Tl2Sc2Te3Se (R-3m), gap: G0W0, wavelength: 365, period: 100, width: 30, height: 150
functional: r²SCAN with the gap of G0W0 from r²SCAN, with independent particles
n (film, λ = 365 nm): 3.90
film extinction coefficient at 365 nm: 1.23

HfBeGa2(1 0 1) surface (P4/mmm)
functional: DFT-PBEsol
work function Φ: 4.18 eV

antifluorite Be2B (Fm-3m), (111) surface
functional: DFT-PBEsol
work function Φ: 4.19 eV

Pt16Sn15S17 (R3)
functional: DFT-r2SCAN
mean atomic volume: 19.4 Å3/atom

Dy2Ni2Pb (P4/mbm)
functional: DFT-r2SCAN
r2SCAN electron-phonon resistivity at 300 K in the lowest-resistivity direction: 17.21 μΩ-cm
maximum-to-minimum directional resistivity ratio from the r²SCAN functional: 2.22
Ziman resistivity ρ_e-ph at T = 77 K (r²SCAN): 5.53 μΩ-cm
phonon-limited (1/ρ)(dρ/dT) at T = 300 K from r2SCAN: 0.345 % per K
Drude mean free time of electrons at 300 K from the r2SCAN functional: 10.4 fs
ħω_p (r²SCAN): 4.16 eV

alpha-PbO2-type GeO2 (Pbcn), start: r²SCAN, carriers: holes
functional: G0W0 from r²SCAN
G₀W₀ quasiparticle hole mass in the direction of smallest mass: 0.74 m0
G0W0 hole effective mass along the heaviest direction: 11.97 m0
assured G0W0 hole DOS effective mass: 2.97 m0
G₀W₀ valence-band complexity factor: 3.0
assured G₀W₀ valence-band complexity factor: 2.8

Mo2Si2O7 (C2/m)
functional: r²SCAN+U
crystal density: 4.61 g/cm^3
signed distance to the hull of all other phases (positive above): 24 meV atom⁻¹

Sc2In8O11(1 2 0) surface (I4/m)
functional: DFT-r2SCAN
E_surf: 0.78 J m⁻²

SrTi2O5 (Cmcm)
functional: DFT-r2SCAN
G-modulus: 56 GPa
elastic modulus (E): 148 GPa

Rh2B (Pnnm)
functional: DFT-r2SCAN
net magnetization: 0.00 Bohr magnetons per atom

Bi2O3 (Pccn)
functional: DFT-HSE06
net magnetization: 0.00 Bohr magnetons per atom

Zr8Al4C11 (R-3m), spin-orbit: if heavy
functional: phonons alone in r²SCAN, at 300 K
ρ_ph(300 K): 33.82 μΩ-cm
electron mean free path λ at 300 K (r2SCAN, with any SOC correction): 14.7 nm

InSnTe2 (R-3m)
functional: rev-vdW-DF2
mean atomic volume: 31.4 Å3/atom

RhPtSi (F-43m)
functional: DFT-r2SCAN
calculated E_g: 0.00 eV

SrHfGeO5 (C2/c)
functional: DFT-r2SCAN
net magnetization: 0.00 Bohr magnetons per atom

MgBeBN (P63/mmc), (10-10) surface
functional: DFT-r2SCAN
work function Φ: 3.39 eV